Simulation summary

According to r2SCAN, Cu_i in amorphous ZrSiO4 (q = +1, midgap Fermi level, mean over the most stable site in each supercell) (remark: not checked against measurements; a learned potential made the glass) has a solution energy (against bulk Cu) of 0.31 eV and a solution energy (against a free Cu atom) of -3.59 eV.

According to optB86b-vdW on r2SCAN geometries, Ni_W in tungsten carbide [P-6m2, no. 187] (element-rich limits at μi = μi(pure element) or where a vacancy formation energy reaches zero, other compounds neglected) (remark: not checked against measurements) has a solution energy (W-rich, Ni from bulk Ni) of 3.41 eV and a solution energy (C-rich, Ni from bulk Ni) of 2.92 eV.

At the PBEsol on r2SCAN geometries level, Ge_Ru in ruthenium aluminide [Pm-3m, no. 221] (element-rich limits at μi = μi(pure element) or where a vacancy formation energy reaches zero, other compounds neglected) (remark: not checked against measurements) shows a solution energy (Ru-rich, Ge from bulk Ge) of 0.81 eV and a solution energy (Al-rich, Ge from bulk Ge) of -0.45 eV.

At the r2SCAN+rVV10 on r2SCAN geometries level, Ca_i in amorphous Si4O5N2 (q = +1, midgap Fermi level, mean over the most stable site in each supercell) (remark: not checked against measurements; a learned potential made the glass) shows a solution energy (against bulk Ca) of -1.99 eV and a solution energy (against a free Ca atom) of -4.23 eV.

At the PBEsol on r2SCAN geometries level, Zn_Ti in titanium trialuminide [I4/mmm, no. 139] (element-rich limits at μi = μi(pure element) or where a vacancy formation energy reaches zero, other compounds neglected) (remark: not checked against measurements) shows a solution energy (Ti-rich, Zn from bulk Zn) of 2.33 eV and a solution energy (Al-rich, Zn from bulk Zn) of 0.72 eV.

According to rev-vdW-DF2 on r2SCAN+rVV10 geometries, one CH4 molecule in SiO2 (amorphous, ordinary density, from bond switching) (lowest-energy interstitial site of one cell, centre 3.07 Å from the nearest pristine host atom, shortest contact with the host H···O 2.56 Å) (remark: not checked against measurements; the glass is a bond-switching model) has a solution energy (from the free gas, negative if bound) of -0.26 eV.

At the RPBE on r2SCAN geometries level, Al_N in molybdenum mononitride [Pnma, no. 62] (element-rich limits at μi = μi(pure element) or where a vacancy formation energy reaches zero, other compounds neglected) (remark: not checked against measurements; the perfect host can distort, which makes this less sure) shows a solution energy (Mo-rich, Al from bulk Al) of 4.79 eV and a solution energy (N-rich, Al from bulk Al) of 5.23 eV.

At the r2SCAN on r2SCAN+rVV10 geometries level, one He atom in amorphous phase of HfO2 (lowest-energy interstitial site of one cell, centre 2.35 Å from the nearest pristine host atom, shortest contact with the host He···O 2.40 Å) (remark: not checked against measurements; a learned potential made the glass) shows a solution energy (from the free gas, negative if bound) of 0.26 eV.

According to DD-PBE0 on r2SCAN geometries, Ru_i in amorphous HfAl2O5 (for q = 0, averaged over cells with only the lowest-energy site of each counted) (remark: not checked against measurements; a learned potential made the glass; the glass settled further in some cells) has a solution energy (against a free Ru atom) of -1.83 eV.

At the r2SCAN on r2SCAN+rVV10 geometries level, one H2 molecule in porous methylated silica glass (SiCOH) containing two CH3 groups per three Si (modeled by Si27C18O45H54) (lowest-energy interstitial site of one cell, centre 3.04 Å from the nearest pristine host atom, shortest contact with the host H···O 2.78 Å) (remark: not checked against measurements; the glass is a bond-switching model) shows a solution energy (from the free gas, negative if bound) of -0.04 eV.

According to r2SCAN, Sn_i in amorphous Al2O3 (q = +3, midgap Fermi level, mean over the most stable site in each supercell) (remark: not checked against measurements; a learned potential made the glass) has a solution energy (against bulk Sn) of 3.05 eV and a solution energy (against a free Sn atom) of -0.08 eV.

According to r2SCAN, an extra gallium atom in phosphosilicate glass with a 1:8 P-to-Si ratio (for q = 0, averaged over cells with only the lowest-energy site of each counted) (remark: not checked against measurements; the glass is a bond-switching model) has a solution energy (against bulk Ga) of 2.18 eV and a solution energy (against a free Ga atom) of -0.66 eV.